crystal  space group  functional  crystal density [g cm⁻³]  formation energy with respect to competing phases [meV per atom]  cohesive energy Ec [eV atom⁻¹]
Ge3Te2Se  P-3m1  r2SCAN+rVV10  6.21  64  3.38